1. In2GaSb2As [Imm2]: PBE+D3(BJ) E_form -0.10 eV/atom
2. thallium telluride (Tl5Te3) [I4/mcm, #140], under biaxial strain of -2% in the (100) plane: rev-vdW-DF2 DOS near EF (about ±0.4 eV) 0.295 states/eV per atom
3. MnFeP2Te6, nanosheet: r2SCAN largest atomic spin magnetic moment 4.191 Bohr magnetons
4. intermetallic PtCuAl [P3m1, #156], with the lattice vectors of NiCuAl: PBEsol ab-plane ρ × λ 7.300 10⁻¹⁶ Ω m², ρ0λ along c 6.703 10⁻¹⁶ Ω m²